Task: estimate the r²SCAN result for CaPb2UO6 (P21/c).
Answer: elastic constant C11 124 GPa, elastic constant C12 40.3 GPa, elastic constant C13 34.7 GPa, elastic constant C22 93.6 GPa, elastic constant C23 30.5 GPa and elastic constant C33 77.4 GPa